Computed values

ordered W0.5Mo0.5Te2 (P-6m2); rev-vdW-DF2; formation energy -0.2 eV atom⁻¹
LaAlO3 (I4/mcm); LDA (remark: doubtful: it includes the strain energy of another functional's geometry); formation energy -3.7 eV atom⁻¹; vs measured: LaAlO3 (perovskite, R-3c): formation enthalpy = -1801.6 kJ/mol (298 K)
Ta2NbN3 (P-6); LDA (remark: doubtful: it includes the strain energy of another functional's geometry); formation energy -1.5 eV atom⁻¹
ZrTa intermetallic (P-3m1); r2SCAN (remark: doubtful: it includes the strain energy of another functional's geometry); formation energy 0.3 eV atom⁻¹
Cr2CoPb intermetallic (Fm-3m); PBE; formation energy 0.6 eV atom⁻¹
titanium tin selenide (TiSn3Se8) (P-3m1); PBE+D3(BJ); formation energy -0.5 eV atom⁻¹
yttrium lutetium aluminum oxide (YLuAl2O6) (P2_1/c); SevenNet-l3i5 (machine-learned potential); formation energy -3.1 eV atom⁻¹
lead magnesium sulfide (PbMgS2) (I4/mcm); PET-OMat-S (machine-learned potential); formation energy -0.8 eV atom⁻¹
SnSSe (P3m1), P3m1 order with 10% unlike pairs; r2SCAN (remark: doubtful: it includes the strain energy of another functional's geometry); formation energy -0.4 eV atom⁻¹
magnesium titanium nitride (Mg4TiN4) (P-43m); PET-MAD-S 1.6 (machine-learned potential); formation energy -0.8 eV atom⁻¹
cadmium mercury zinc sulfide (CdHgZnS3) (P3m1); PET-OMat-S (machine-learned potential); formation energy -0.5 eV atom⁻¹
bismuth tantalum oxide (BiTaO4) (Pmn2_1); WC (remark: doubtful: it includes the strain energy of another functional's geometry); formation energy -2.1 eV atom⁻¹
Zr2N2O (Pm); MACE-MPA-0 (machine-learned potential); formation energy -2.1 eV atom⁻¹
cobalt silicide (CoSi2) (Cmce); PBE; formation energy -0.4 eV atom⁻¹; vs measured: CoSi2 (Fm-3m): formation enthalpy = -24.6 kcal/mol, or -0.356 eV/atom (298 K)
rhombohedral BiAlO3 (R3c); PBE (remark: doubtful: it includes the strain energy of another functional's geometry); formation energy -1.9 eV atom⁻¹
nickel nitride (Ni4N) (R-3m); PBE; formation energy 0.3 eV atom⁻¹